Computed values

diamond(100)-(2×1), with one H on each dimer atom, etch step (*C)2(*CH)CH + NF2(g) → (*C)2(*CH)C• + NHF2(g) (NF2• taking H), 1.01 nm² cell
functional: r²SCAN+rVV10
remark: charges from the smooth valence density
atoms-in-molecules charge on the reacting carbon atom in the transition structure: -0.14 e
atoms-in-molecules charge on the reacting hydrogen atom in the transition structure: 0.39 e
atoms-in-molecules charge on the reacting nitrogen atom in the transition structure: 0.24 e